## Co2Ag2Cu3 (space group R3m, #160), pressure: 3 GPa
DFT-PBEsol results
ΔV/V_0: -1.797 %

## C5H9I4Hg2NO2 (space group P1, #1)
r2SCAN+rVV10 results
remark: doubtful: it includes the strain energy of another functional's geometry
formation energy: -0.45 eV per atom

## Ca2Ru2Zn (space group Immm, #71)
DFT-PBEsol results
volume: 20.1 Å3/atom

## CaLiSeF (space group P4/nmm, #129)
DFT-HSE06 results
remark: doubtful
harmonic mean of the directional hole effective masses: 0.750 m0

## ordered Mg0.4Zn0.6O (space group Imm2, #44), (001) biaxial strain, ε = -1.5%
DFT-PBEsol results
E_strained − E_unstrained: 1.782 meV per atom
mean in-plane stress (negative in compression): -1.560 GPa

## TeP2O6F2 (space group P-3)
PBEsol+D3(BJ) results
harmonic mean of the directional hole effective masses: 2.555 m0

## MgZnSn (space group P63/mmc)
HSEsol results
volume: 20.2 Å3/atom

## Ag2CuAu3 (space group P3m1, #156)
DFT-r2SCAN results
formation energy: 0.01 eV per atom

## BaSrAu3 (space group Amm2, #38)
SCAN results
electronic DOS in a window of about ±0.2 eV centered on the Fermi energy: 0.407 states/eV per atom

## MgTaCoAu (space group P4mm)
RPA@r2SCAN results
formation energy: -0.13 eV per atom

## MoFe4Au (space group F-43m, #216), under biaxial strain of +2% in the (001) plane, other dimensions fixed
DFT-PBEsol results
remark: doubtful
avg. NN distance r_NN: 2.500 angstrom
shortest Au–neighbor distance in the first coordination shell: 2.770 angstrom
first-shell Au bond distance (max.): 2.916 angstrom

## Zr2PtS6 (space group P-3m1, #164)
revTPSS results
harmonic mean of the directional hole effective masses: 1.057 m0